formula, symmetry, case, theory, remark, isotropic hyperfine constant a(²⁹Si) [MHz], ²⁹Si anisotropic hyperfine parameter b (with A∥ = a + 2b) [MHz]
4H-SiC, P63mc, "Hg on Si's site, 4H polytype, charge +1, spin 3/2, on the hexagonal site of Si, about C3v symmetry, nucleus: Si with 4 C at 1.86 to 1.88 Å, 1.86 Å from the atom with the most spin, mean of 3 alike, the lower in isotropic coupling's size of 2 such", HSE06, the isotropic part lacks core polarization, 6.20, -0.24